Computed values

crystal & space group & theory & atomic volume [Å3/atom] \\
\hline
ordered Na0.5Li0.5Mg2GaTe4 & P-42m, No. 111 & r²SCAN+rVV10 & 32.6 \\